Computed values

We ran HSE on Sb at the S position (Sb_S) (site 1 of 3) in ordered ZnS0.375Se0.5Te0.125 (space group Pm) (1 in 6) (remark: doubtful: a missing or small moment may come from starting with too little spin, or none) and found that its calculated widest gap in the density of states around E_F is 1.364 eV, its total magnetization of the cell is 0.000 μB and its maximum spin magnetic moment on a single atom is 0.000 μB.
We ran r²SCAN on Na at the Sr position (Na_Sr) (site 2 of 2) in pseudowollastonite-type O3SiSr (1 in 6) and found that its substitution energy is 5.94 eV.
We ran HSE on C2N4Si (space group Pn-3m) and found that its median optical transition energy is 7.928 eV.
When ordered Ga0.2Al0.8P0.2As0.8(010) surface (space group Imm2) (10.0 Å film) is calculated with GGA-PBEsol, the electron affinity (EA) is 4.54 eV.
When Hf at the W position (Hf_W) in FePt2W (space group P4/mmm) (1 in 8) is calculated with GGA-PBEsol, the lattice parameter a is 2.731 Å, the c-axis lattice parameter is 7.717 Å, the mean dopant-site bond length (CN = 12) is 2.793 Å and the relative variation of the volume per atom is 0.741 %.
We ran HSE on ordered Mg0.5Zn0.5S0.875Se0.125 (space group Pm) and found that its lattice parameter a is 6.839 Å, its cell parameter along the b axis is 3.944 Å and its c-axis lattice parameter is 12.88 Å.
When InPd6Sb (space group I4/mmm) is calculated with r²SCAN, the DOS within ~0.4 eV of E_F is 0.459 states/eV per atom.
We ran TM on Ti at the Ta position (Ti_Ta) in rock-salt CTa (space group Fm-3m) (1 in 27) and found that its substitution energy is -0.92 eV.
When a neutral Se-site vacancy (V_Se) (next to 2 Cd, 1 Mg and 1 Zn) in ordered Mg0.375Cd0.375Zn0.25Se (space group P-4) (32-atom cell, from the pure elements) is calculated with r²SCAN, the formation enthalpy is 3.12 eV.
When P at the Ge position (P_Ge) (site 4 of 8) in ordered Sn0.1875Si0.3125Ge0.5 (space group R3m) (4.17% P) is calculated with r²SCAN, the DOS within ~0.4 eV of E_F is 0.136 states/eV per atom.
When Cd at the Zn position (Cd_Zn) (next to 4 Au and 4 Zn) in AuZn2Zr (space group F-43m) (1 in 16) is calculated with r²SCAN, the DOS within ~0.4 eV of E_F is 0.325 states/eV per atom.
We ran AM05 on Au at the Zn position (Au_Zn) in cubic antiperovskite CFe3Zn (1 in 8) and found that its DOS within ~0.4 eV of E_F is 0.975 states/eV per atom, its electron spin polarization in an energy window around E_F is -48.65 % and its maximum spin magnetic moment on a single atom is 1.653 μB.
When FeSe2Tl (space group C2/m) is calculated with HSE (remark: not the ground state; doubtful), the calculated energy gap is 0.00 eV. Experiment gives FeSe2Tl (C2/m) a band gap of 0.68 eV (electrical conductivity vs temperature).
When Al9SrY2 (space group R-3m) is calculated with HSEsol, the DOS within ~0.4 eV of E_F is 0.365 states/eV per atom.
We ran DFT-LDA on MoW2(001) surface (space group Cmcm) (6.7 Å film) (remark: doubtful) and found that its DOS within ~0.2 eV of E_F is 0.895 states/eV per atom.
We ran r²SCAN on Ni2Ti (space group Fmmm) and found that its DOS within ~0.4 eV of E_F is 0.873 states/eV per atom.
We ran r²SCAN on Ir at the Zr position (Ir_Zr) in BaO3Zr (space group I4/mcm) (1 in 6) and found that its substitution energy is 8.90 eV.
We ran r²SCAN on a neutral Mo-site vacancy (V_Mo) (site 1 of 3) in AgMo7 (space group P4/mmm) (32-atom cell) (remark: doubtful: a label or description may not fit the structure that was computed) and found that its average nearest-neighbor outward relaxation at the defect site is -0.036 Å.
When Pb at the Cu position (Pb_Cu) in ordered CuInS1.5Te0.5 (space group C2) (1 in 8) is calculated with HSE, the calculated widest gap in the density of states around E_F is 0.971 eV and the calculated ε(lowest unoccupied) − ε(highest occupied) is 0.000 eV.
When the (010) surface of MgCd2STe2 (space group Cm) (8.8 Å film) is calculated with GGA-PBEsol, the E_surf is 0.31 J m⁻².
When a neutral Cd-site vacancy (V_Cd) in CdRb2S4Zn2 (space group C2/m) (36-atom cell) is calculated with HSE, the calculated widest gap in the density of states around E_F is 2.997 eV and the calculated ε(lowest unoccupied) − ε(highest occupied) is 0.000 eV.
We ran r²SCAN on Ba6NPd (space group C2/m) and found that its DOS within ~0.4 eV of E_F is 0.957 states/eV per atom.
We ran BEEF-vdW on MgRh2Si2Y (space group C2/m) and found that its DOS within ~0.4 eV of E_F is 0.460 states/eV per atom.
When a (100)-oriented film of Ni5Pt4 (about 8 Å thick ({110} on the underlying cubic axes), with Co for the outermost Ni) is calculated with r²SCAN, the DOS within ~0.2 eV of E_F is 0.920 states/eV per atom, the electron spin polarization in an energy window around E_F is -66.06 % and the maximum spin magnetic moment on a single atom is 2.239 μB.